Calculated properties

formula	symmetry	system	functional	result
WMoS3Se	-	sheet, +0.8% uniaxial strain in its plane, at right angles to a shortest lattice vector	LDA	m_h* (harmonic average over directions) 2.938 m_0
Ge2O6TiZr	P4/mmm, #123	external pressure of 8 GPa	PBE	cell volume per atom 12 Å³/atom